Calculations on C2H6Br5SeTa (Cmc21) with PET-OMat-S+D3(BJ) (machine-learned potential) yield a volume per atom of 20 Å³ per atom.
With r2SCAN, we obtain for Na2ThSb2 (P-3m1) a volume per atom of 32 Å³ per atom.
With PBEsol, we obtain for an ultrathin sheet of BiSbTe3 (+4% uniaxial strain along a shortest lattice vector) an ionization potential (IP) of 5.2 eV.
Calculations on triiron aluminide (Fm-3m) with HSE06 (remark: doubtful: the run may have ended in a false, metastable or unconverged electronic or spin state) yield a largest single-site spin moment (m_max) of 2.974 Bohr magnetons. Experiment gives it an ordered moment of 2.14 μB (for Fe, Fe I site).
Calculations on Sn2SiSe3S (Cm) (Cm order with 33% unlike pairs) with r2SCAN yield a formation enthalpy of -0.5 eV atom⁻¹.
Calculations on Sc2S2Se (Immm) with PBE0 yield a volume per atom of 23 Å³ per atom.
Calculations on Hg3Zn3Se4Te2 (P3m1) with PBEsol yield a formation enthalpy of -0.3 eV atom⁻¹.
With r2SCAN, we obtain for Ni2Pd2Sn3 (Amm2) a density of states within about 0.2 eV of the Fermi energy of 0.482 states/eV per atom.
Calculations on MgHg2Be2Te5 (I-4m2) with r2SCAN yield a calculated E_gap of 1.2 eV.
With HSE06, we obtain for Mg2Ta3O8 (C2/m) (remark: doubtful: it includes the strain energy of another functional's geometry) a formation enthalpy of -2.7 eV atom⁻¹.
With LDA, we obtain for Ti3GeN2 (P63/mmc) (-2.25% biaxial strain in the (11-20) plane) a calculated E_gap of 0.0 eV.
With r2SCAN, we obtain for SrCaNb2O6 (I-42m) a density of states within about 0.2 eV of the Fermi energy of 0.282 states/eV per atom.